DFT results

Task: estimate the optPBE-vdW result for Ge$_2$Ir$_2$Sr [I4/mmm].
Answer: calculated VBM–CBM gap 0.0 eV

Task: estimate the OFR2 result for Al$_2$NiRuTi$_2$ [P-6m2].
Answer: V/N 14 Å3/atom